Calculated properties

[RPBE at r2SCAN's lattice] bixbyite indium oxide, N–Zr complex (N_O–Zr_In), C1 geometry, q = 0: d(N–Zr) at the defect = 2.063 Å